Simulation summary

We ran r²SCAN on PBEsol geometries on the 1/2⟨110⟩ pure edge dislocation in Al (Fm-3m) (Burgers vector 1/2⟨110⟩, line along ⟨112⟩, glide plane (111), dipole array with cores 25 Å apart) (remark: not checked against measurements) and found that its line energy of the dislocation, sum of core energy and elastic strain energy is 0.533 eV/Å.
When B on Hf's site in monoclinic HfO2 (P21/c) (charge -1, B relaxed off the site, like an interstitial beside a vacancy, no free-carrier scattering, 1e20 defects/cm³, averaged over directions) is calculated with r²SCAN + T-matrix and Boltzmann transport (remark: this method missed its lab check on dopants that give free carriers; the defect's scattering is probably a little low; the host's anharmonic force constants fit less well than usual), the lattice thermal conductivity κ_L at 200 K is 13.8 W/mK, the lattice thermal conductivity κ_L at 400 K is 7.73 W/mK and the lattice thermal conductivity κ_L at 600 K is 5.54 W/mK.
When the etch step *MoO + *O → MoO2(g) (the Mo is an adatom, and takes O from the terrace) on O-covered Mo(110) (3.6 O atoms per nm² on the terrace) (1.12 nm² cell) is calculated with r²SCAN+rVV10 (remark: not checked against measurements), the ΔE‡ is 0.33 eV and the reverse barrier from the adsorbed products is 0.49 eV.
We ran r²SCAN+rVV10 on an adsorbed gold cluster of 5 atoms on the clean Ti-terminated TiN(111) surface (lowest form found, unreacted with the surface) (remark: this method missed its lab check; the program warned about an electronic state; the slab's magnetism may be an artefact) and found that its adatom detachment energy (one atom, final state an isolated adatom) is 0.10 eV.
We ran HSE06 on r²SCAN+rVV10 geometries on bilayer 3R-MoS2 with stacking sequence AbA-BcB from bottom to top (under a vertical pressure of 2 GPa, sites lettered from the bottom, anions in capitals) (remark: not checked against measurements) and found that its K-point splitting of the top two valence bands is 86 meV and its average electrostatic potential at the top-layer atoms relative to the bottom-layer atoms is -75.7 mV.
When the recoil ejection of Br from the surface of clean Si(100)-p(2×2) (buckled dimers) + 3.4 HBr/nm² (kick along the outward normal to the Br atom, which has 1 Br-Si bond to the surface and is outermost, 1.18 nm² cell at 0 K) is calculated with r²SCAN molecular dynamics (remark: not checked against measurements), the estimated residual outward kinetic energy of Br after escape, for a recoil energy of 5.01 eV is 0.17 eV and the estimated residual outward kinetic energy of Br after escape, for a recoil energy of 5.409 eV is 0.71 eV.
We ran transition-state theory on rev-vdW-DF2//r²SCAN+rVV10 on the reaction [C4H10O3P]H* + Ru(EtCp)(dmpd) → [C4H10O3P]Ru(EtCp)* + Hdmpd (Ru(EtCp)(dmpd) = (2,4-dimethylpentadienyl)(ethylcyclopentadienyl)ruthenium) at a full inhibitor layer of butylphosphonic acid (bound by BuPO3H2 → PC4H10O3* + ½ H2; 5.7 per nm²), less one molecule per cell, on clean Ru(0001) (1.57 nm² cell, gas at 10 Pa) (remark: not checked against measurements; from a constrained structure, not a true saddle; the final products' energy is unknown; the reference layer relaxed to a lower form; with estimated vibrations) and found that its log10(net TOF / s⁻¹) at 150 °C, without competing reactions is -46.4, its log10(net TOF / s⁻¹) at 250 °C, without competing reactions is -37.7 and its log10(net TOF / s⁻¹) at 350 °C, without competing reactions is -31.8.
When a bilayer of WSSe (S-W-Se from the bottom) on MoSSe (S-Mo-Se from the bottom) in AbA CaC stacking (sites lettered from the bottom, anions in capitals, strained to a common lattice) is calculated with r²SCAN+rVV10 (remark: not checked against measurements), the theoretical VBM–CBM gap is 1.17 eV.
We ran r²SCAN+rVV10 on HfF4 on the clean Ta-terminated (0001) surface of θ-TaN (coverage 1.12 per nm², intact) (remark: the surface is metastable, as it has a lower form; at best metastable, as a reacted form is lower in r2SCAN+rVV10) and found that its minimum Hf-Ta distance between adsorbate Hf and surface Ta is 2.77 Å, its minimum F-Ta distance between adsorbate F and surface Ta is 2.08 Å and its largest change in hafnium-fluorine bond length on adsorption is 0.246 Å.
When wurtzite Al0.75Sc0.25N with Si on 2.08% of the cation sites and C on 2.08% of the anion sites (stress-free, one quasi-random Al35Sc12SiCN47 cell, single domain) is calculated with HSE06 hybrid DFT (remark: not checked against measurements), the elastic stiffness constant C11 is 335 GPa, the elastic stiffness constant C12 is 150 GPa, the elastic stiffness constant C13 is 130 GPa, the elastic stiffness constant C33 is 243 GPa and the elastic stiffness constant C44 is 109 GPa.
When the reaction O-H* + Hf(NEtMe)4 → O-Hf(NEtMe)3* + HNEtMe (with further changes of bonds; Hf(NEtMe)4 = tetrakis(ethylmethylamido)hafnium) on a-SiO2 (4.1 OH/nm²) (1.45 nm² cell, gas at 10 Pa) is calculated with transition-state theory on optB88-vdW//r²SCAN+rVV10 (remark: r2SCAN+rVV10 missed its lab check on sticking probabilities; an upper limit; no saddle was found; one patch of a glass that a learned potential made; other bonds change too; the slab has a lower form), the log10(net TOF / s⁻¹) at 150 °C, without competing reactions is 4.1, the log10(net TOF / s⁻¹) at 250 °C, without competing reactions is 4.1, the log10(net TOF / s⁻¹) at 350 °C, without competing reactions is 4.0 and the log10(net TOF / s⁻¹) at 450 °C, without competing reactions is 4.0.
We ran ωB97M-V//ωB97X-D3(BJ) on the gas-phase dissociation Ni(C2Me2)(CO)2⁺ → Ni(C2Me2)(CO)⁺ + CO (C2Me2: 2-butyne) (remark: not checked against measurements; far from the other functionals; the double hybrid and the other functionals disagree) and found that its energy of dissociation at 0 K is 0.93 eV.
We ran scalar-relativistic MP2 on an isolated neutral P–Os atom pair (lowest electronic state found, classical scattering by the repulsive part of the potential, by centre-of-mass energy) (remark: not checked against measurements) and found that its diffusion cross-section Q⁽¹⁾ at E = 100 eV is 3.90 Å² and its diffusion cross-section Q⁽¹⁾ at E = 300 eV is 2.48 Å².
We ran ωB97X-D3(BJ) on gaseous Ta(NMe2)5⁻ (doublet, anion of: pentakis(dimethylamido)tantalum (PDMAT)) (remark: the ion is at best metastable) and found that its E_ZPE is 11.096 eV.
We ran RPA+rSE@PBEsol//r²SCAN+rVV10 on ZnEt2 adsorbed on hydroxylated α-Al2O3(0001), with 15.3 bridging OH per nm² (coverage 0.73 per nm², intact) (remark: not checked against measurements) and found that its E_ads (negative for stable adsorption) is -0.83 eV.
When an O atom (bonded to 3 Ga at 1.91 to 2.01 Å) in amorphous Ga2O3 (defect-free, quenched sample 3) is calculated with LAK on r²SCAN geometries (remark: such values missed their lab check; a learned potential made the glass), the oxygen-17 quadrupolar coupling C_Q is 4.77 MHz.
When a Zn atom (bonded to 4 O at 1.99 to 2.03 Å) in amorphous InGaZnO4 of low density (5.24 g/cm³) (defect-free, quenched sample 7) is calculated with HSE06 on r²SCAN geometries (remark: such values missed their lab check; a learned potential made the glass), the C_Q(⁶⁷Zn) is -20.2 MHz.
When a Zn atom (bonded to 5 O; 3.59 Å from the defect) at an O vacancy holding one H (charge +1; as H on metal; the missing O was bonded to 1 In, 2 Ga and 1 Zn; nearest metals Ga at 1.8 Å, Ga at 2.1 Å, In at 2.2 Å, Zn at 2.4 Å and Zn at 3.6 Å) in amorphous In-Ga-Zn oxide (In:Ga:Zn = 1:2:1) is calculated with r2SCAN meta-GGA (remark: such values missed their lab check; a learned potential made the glass), the C_Q(⁶⁷Zn) is -30.5 MHz and the η (EFG) is 0.63.
When a free-standing (-111) film of 6 cation layers cut from monoclinic (P21/c) ZrO2 (bare, doped with 1 Sr for Zr and 1 O vacancy per 44 Å² cell, dopants in the middle layers) is calculated with LDA on r²SCAN+rVV10 geometries (remark: not checked against measurements), the dopant solution energy (rocksalt SrO consumed, monoclinic ZrO2 formed) is 1.470 eV per Sr and the absolute difference in vacuum-level step between the doped and undoped films is 0.03 eV.
We ran scalar-relativistic MP2 on an isolated pair of neutral Ru and Rh atoms (lowest electronic state found, relative to the separate atoms) (remark: not checked against measurements) and found that its V(r = 0.4 Å) is 5477.3 eV, its V(r = 0.45 Å) is 3879.4 eV, its V(r = 0.5 Å) is 2842.0 eV, its V(r = 0.6 Å) is 1621.2 eV, its V(r = 0.7 Å) is 946.5 eV and its V(r = 0.8 Å) is 543.9 eV.
When the gas-phase reaction ZnH(vinyl) → Zn + C2H4 is calculated with ωB97M-V//PBE0-D3(BJ) (remark: not checked against measurements), the reaction enthalpy at 298 K is -30.6 kJ mol⁻¹, the reaction free energy at 298 K and 1 bar is -59 kJ mol⁻¹, the reaction free energy at 500 K and 1 bar is -77 kJ mol⁻¹ and the reaction free energy at 700 K and 1 bar is -95 kJ mol⁻¹.
When the dissociative attachment process e + RuOF4 → F⁻ + RuOF3 in the gas phase is calculated with CCSD(T)//ωB97X-D3(BJ) (remark: not checked against measurements; some of this molecule's thresholds have a large triples correction), the 0 K thermochemical limit for the reaction is -0.35 eV.
We ran HSE06-D3(BJ)//r²SCAN+rVV10 on the reaction La(Me2amd)2* + F* → La vacancy + LaF(Me2amd)2(g) (Me2amd = N,N'-dimethylacetamidinate) at a top La atom (originally bonded to 9 F) on LaF3(0001) (1.33 nm² cell) (remark: not checked against measurements; a state may be metastable) and found that its energy cost of releasing the etch product from the surface into the gas phase is 5.33 eV.
When a C atom (bonded to H and 2 C, and to 3 W of the surface) of intact adsorbed Ru(EtCp)2 on clean W(110) (coverage 0.88 per nm²) is calculated with r²SCAN ΔSCF on r²SCAN+rVV10 geometries (remark: its lab check passed, but had no case like this; partly dissociated, with a bond stretched by over 18%), the BE(C 1s) relative to the Fermi edge with single-line experimental calibration is 284.67 eV.